Computed values

At the LAK ΔSCF on r2SCAN geometries level, an O atom (neighbours Zn at 1.90 Å (which has 4 O), In at 2.09 Å (3 O), In at 2.19 Å (6 O); 3.41 Å from the defect) at an O vacancy with one H 3.6 Å away (charge -1; as H on metal; the missing O was bonded to 3 In; the metals nearest to the vacant site are Ga at 1.7 Å, In at 1.7 Å, In at 2.3 Å, In at 3.1 Å and In at 3.1 Å) in amorphous mixed oxide of indium, gallium and zinc in the atomic proportions 3:1:1 (remark: not checked against measurements; a learned potential made the glass; it may ionize in a larger cell; metals trap two of the electrons, and in HSE06 such forms are almost never as stable as charge +1; without the cell's charged background, about 0.2 eV higher per unit of positive charge) shows a core-level O 1s binding-energy shift (relative to its element's mean in the defect-free film) of -0.76 eV.
At the r2SCAN-D4//ωB97X-D3(BJ) level, gaseous ScCp2Br (name: bromobis(cyclopentadienyl)scandium) (remark: not checked against measurements) shows a vertical ionization energy of 7.79 eV, an adiabatic ionization energy of 7.72 eV, a vertical electron affinity of 0.59 eV, an adiabatic electron affinity of 0.85 eV and an anion vertical detachment energy of 0.85 eV.
According to r2SCAN+rVV10//rev-vdW-DF2, N2O* → NO* + N* on Ru(0001) with 1.9 nm⁻² of preadsorbed 1,3-cyclohexadiene (1.59 nm² cell, chd: 1,3-cyclohexadiene) (remark: the same calculation in rev-vdW-DF2 missed its lab check on clean surfaces' barriers; the clean surface's value is doubtful; the clean surface's cell may differ in width) has an energy of the transition state less that on the clean surface, both relative to the gas of -0.17 eV.
At the hybrid DFT (HSE06) level, the F–Ga complex (F_O–Ga_Hf) in ordered Hf0.5Zr0.5O2 (Pc) (polar orthorhombic phase, Hf and Zr in alternate (001) planes, charge +1, spin 1/2, on the O site with 2 Hf and 1 Zr at a mean 2.11 Å, about C1 symmetry, nucleus: O with 2 Hf at 2.01 to 2.21 Å and 1 Zr at 2.16 Å, 2.68 Å from the atom with the most spin) (remark: a lower, rearranged state exists) shows an isotropic ¹⁷O hyperfine coupling a of -7.78 MHz, an axial ¹⁷O hyperfine coupling b (A∥ = a + 2b) of -8.28 MHz, a quadrupole coupling eQVzz/h of ¹⁷O of 1.82 MHz, a field-gradient asymmetry η of 0.52, a net spin on the atom (in its Voronoi cell) of 0.045 electrons and a net s spin on the atom (in its PAW sphere) of 0.001 electrons.
At the harmonic transition-state theory on optB88-vdW//rev-vdW-DF2 level, AlCl3* → AlCl2* + Cl* on Al/Cu-terminated η2-CuAl(001) (axes b < c < a) (remark: the same calculation in rev-vdW-DF2 missed its lab check on barriers) shows a log10 of the forward rate constant in s⁻¹ (200 °C) of 7.1, a log10 of the forward rate constant in s⁻¹ (300 °C) of 8.1, a log10 of the forward rate constant in s⁻¹ (400 °C) of 8.8, a log10 of the backward rate constant in s⁻¹ (300 °C, per site at unit coverages) of 9.0 and a log10 of the reaction probability per collision from the gas (300 °C) of 0.0.
According to DFT-PBEsol, Hf-doped SrZrO3 perovskite (6 Hf replacing Zr per 8 f.u.) (one quasi-random cell, stress-free, space group P21/m, pseudocubic axes a ≤ b ≤ c) (remark: the same calculation in PBEsol on the r2SCAN+rVV10 structure missed its lab check) has an optical permittivity along a of 4.48, an optical permittivity along b of 4.51 and an optical permittivity along c of 4.51.
According to LAK on r2SCAN geometries, an O atom (bonded to 4 Zn; 2.78 Å from the defect) at an O vacancy holding one H (charge -1; as H on metal; the missing O was bonded to 1 In, 1 Ga and 2 Zn; nearest metals Ga at 1.9 Å, Zn at 2.1 Å, In at 2.4 Å, Zn at 2.6 Å and In at 3.3 Å) in amorphous In-Ga-Zn oxide (In:Ga:Zn = 1:1:4) (remark: such values missed their lab check; a learned potential made the glass; it may ionize in a larger cell; metals trap two of the electrons, and in HSE06 such forms are almost never as stable as charge +1) has a quadrupole coupling C_Q of ¹⁷O of 2.73 MHz.
According to DFT (r2SCAN), zinc blende GaN with Be on 4.17% of the cation sites and Sn on 4.17% of the cation sites (stress-free, one quasi-random Ga44Be2Sn2N48 cell) (remark: not checked against measurements) has an energy relative to the wurtzite phase of 21.2 meV per formula unit.
According to r2SCAN+rVV10, RuO4 adsorbed on hydroxylated rutile SnO2(110), with 4.7 terminal OH and 4.7 bridging OH per nm² (coverage 0.78 per nm², intact) has a shortest hydrogen bond (O-H···O, from the surface's H to the acceptor) of 2.23 Å and a largest change in Ru-O bond length on adsorption of 0.004 Å.
At the DFT (r2SCAN) level, the recoil ejection of H from the surface of initially bare α-quartz SiO2(0001), closed by siloxane bridges, then modified (added HCl: 7.0 per nm²) (kick along the outward normal to the H atom and not to its ligands, which has 1 H-Cl bond to the surface or its ligands and lies 0.05 Å below the highest atom, 1.44 nm² cell at 0 K) shows a length of its H-Cl bond to the surface or its ligands (before the kick) of 1.30 Å, a Bader charge of the kicked H (before the kick) of 0.39 e and a mean Bader charge of the Cl bonded to it (before the kick) of -0.39 e.
According to r2SCAN+rVV10//rev-vdW-DF2, SiH2Cl2(ads) → SiH2Cl(ads) + Cl(ads) on Si-terminated CoSi2(111) at a Cp precoverage of 4.0 nm⁻² (1.49 nm² cell) (remark: the same calculation in rev-vdW-DF2 missed its lab check on clean surfaces' barriers; the layer has a lower arrangement that the search missed; the barrier may be too low, as DFT didn't follow the whole path) has an activation barrier from the adsorbed reactant of 1.82 eV and an energy of the transition state relative to the gas-phase reactant of 1.38 eV.
At the DFT-PBEsol level, F randomly substituted for Si in NiSi (Pnma) (3.1 per 100 lattice sites, or 6% of the Si sites) (remark: a cell changed shape, which a film might not allow) shows a root-mean-square displacement of the atoms from their lattice sites of 0.12 Å and a largest principal strain against the perfect crystal at equal volume (in any cell, uncertain by up to 2 points) of 4.1 %.
According to a mean-field microkinetic model on RPBE//rev-vdW-DF2 (worse than guessing on published processes), thermal ALD of TiSi2 on Si/Ti-terminated C54-TiSi2(131) (axes a < b < c) from Ti(C6H6)2, then SiH4, then H2 (doses: 10 Pa for 2 s then 100 Pa for 10 s then 100 Pa for 10 s, with 5 s purges) (remark: this model missed its lab check; the model has no sink for the precursor's carbon, so any that stays limits growth; saturation is unsure, as dense layers rebuild the surface; no growth of TiSi2; that may be false, as this functional puts deposition too far uphill) has a net Si growth per cycle (400 °C) of 0.00 atoms/nm² and a net Ti growth per cycle (400 °C) of 0.00 atoms/nm².
At the DFT (r2SCAN) level, a Si vacancy near the SiO2/4H-SiC(1-100) interface (0.2 Å into the 4H-SiC from interface 2, at a site bonded to 3 C + 1 O) (remark: one site in one model; one charge is only metastable; the same calculation in HSE06 missed its lab check) shows a transition level above valence band of 4H-SiC (-2/-3) of 2.78 eV and a transition level above valence band of 4H-SiC (-3/-4) of 3.30 eV.
According to hybrid DFT (HSE06), Hf on Mg's site in MgO (Fm-3m) (net spin 1 μB at charge +1 and 2 μB at charge 0) (remark: such values missed their lab check) has a relaxation energy (charge +1, from the geometry of charge 0) of 1.26 eV, a Huang Rhys factor (charge +1, from the geometry of charge 0) of 18, an effective phonon energy (charge +1, along the +1/0 configuration coordinate) of 65 meV, an effective phonon energy (charge 0, along the +1/0 configuration coordinate) of 65 meV and an emission width at 0 K (hole capture at charge 0) of 0.70 eV.
At the r2SCAN+rVV10//rev-vdW-DF2 level, the reaction Al(N(CH3)2)(dmap)* → Al(dmap)* + N(CH3)2* on Al-terminated Ni2Al3(10-11) (dmap: 1-dimethylamino-2-propoxide) (remark: this method puts whole depositions too far uphill) shows a reaction energy (each species adsorbed separately) of 0.11 eV.